Simulation summary

DFT-r2SCAN predicts that SnEuF<sub>7</sub> (P2<sub>1</sub>) has a net magnetic moment of 0.67 μB/atom.
r2SCAN+U gives NiPdAu2O4 (C2/m) a net magnetic moment of 0.00 μB/atom.
r2SCAN+U gives mawbyite (PbFe<sub>2</sub>As<sub>2</sub>O<sub>10</sub>H<sub>2</sub>) a net magnetic moment of 0.00 μB/atom.
DFT-r2SCAN gives Ru<sub>2</sub>Ba<sub>3</sub>O<sub>7</sub> (I4/mmm) a net magnetic moment of 0.34 μB/atom.
r2SCAN+U predicts that FePO<sub>4</sub>·H<sub>2</sub>O (C2/c) has a net magnetic moment of 0.00 μB/atom.
r2SCAN+U gives Ru<sub>2</sub>CoBa<sub>3</sub>O<sub>9</sub> (Cmcm) a net magnetic moment of 0.00 μB/atom.
r2SCAN+U gives Ca2ScMoO6 (P21/c) a net magnetic moment of 0.10 μB/atom.
DFT-r2SCAN gives CrGaPtO<sub>6</sub> (P4<sub>2</sub>nm) a net magnetic moment of 0.11 μB/atom.
DFT-r2SCAN predicts that PtCa<sub>2</sub>N<sub>2</sub> (I4/mmm) has a net magnetic moment of 0.00 μB/atom.
r2SCAN+U predicts that VMnLiO<sub>4</sub> (Cmcm) has a net magnetic moment of 0.00 μB/atom.
DFT-r2SCAN predicts that skutterudite Ru<sub>4</sub>CeP<sub>12</sub> has a net magnetic moment of 0.00 μB/atom.
r2SCAN+U gives LiU3O8 (Amm2) a net magnetic moment of 0.00 μB/atom.
r2SCAN+rVV10 predicts that Pt<sub>2</sub>CuF<sub>12</sub> (P-1) has a net magnetic moment of 0.20 μB/atom.
r2SCAN+U predicts that Mo<sub>2</sub>CaO<sub>4</sub> (Pmmn) has a net magnetic moment of 0.00 μB/atom.
r2SCAN+U predicts that FeNbMoO6 (P42nm) has a net magnetic moment of 0.00 μB/atom.
DFT-r2SCAN predicts that RhMgSr<sub>2</sub>O<sub>6</sub> (I4/m) has a net magnetic moment of 0.00 μB/atom.
r2SCAN+U gives IrCoBaO<sub>6</sub> (P312) a net magnetic moment of 0.00 μB/atom.
r2SCAN+U predicts that MnCr2O4 (Fd-3m) has a net magnetic moment of 0.14 μB/atom. Experimentally, it has a saturation moment per atom of 0.166 μB (spinel, 0 K).
r2SCAN+U gives Ba<sub>7</sub>FeB<sub>6</sub>O<sub>18</sub> (R-3) a net magnetic moment of 0.12 μB/atom.
r2SCAN+U gives Ni<sub>2</sub>YSbO<sub>6</sub> (R3) a net magnetic moment of 0.00 μB/atom.
r2SCAN+U gives Mn<sub>2</sub>Na<sub>3</sub>SbO<sub>6</sub> (C2/m) a net magnetic moment of 0.00 μB/atom.
r2SCAN+U predicts that La3Fe2O10 (C2/m) has a net magnetic moment of 0.47 μB/atom.
DFT-r2SCAN predicts that Mn<sub>2</sub>CaPN (Cmcm) has a net magnetic moment of 0.00 μB/atom.
DFT-r2SCAN predicts that Cr<sub>4</sub>GaCuSe<sub>8</sub> (F-43m) has a net magnetic moment of 0.86 μB/atom.
r2SCAN+U predicts that VLiP<sub>2</sub>O<sub>7</sub> (P2<sub>1</sub>) has a net magnetic moment of 0.18 μB/atom.
r2SCAN+U gives Sn<sub>2</sub>CrSr<sub>3</sub>O<sub>9</sub> (C2/m) a net magnetic moment of 0.00 μB/atom.
DFT-r2SCAN gives Fe<sub>2</sub>Si (P-3m1) a net magnetic moment of 0.00 μB/atom.
DFT-r2SCAN gives V<sub>3</sub>S<sub>5</sub> (P-1) a net magnetic moment of 0.62 μB/atom.
DFT-r2SCAN predicts that FeAgS<sub>2</sub> (I-42d) has a net magnetic moment of 0.00 μB/atom.
DFT-r2SCAN gives NpP<sub>4</sub>S<sub>12</sub> (I4<sub>1</sub>/a) a net magnetic moment of 0.18 μB/atom.
DFT-r2SCAN predicts that GdZnAsO (P4/nmm) has a net magnetic moment of 0.00 μB/atom.
r2SCAN+U predicts that NiGd<sub>2</sub>BaO<sub>5</sub> (Immm) has a net magnetic moment of 0.00 μB/atom.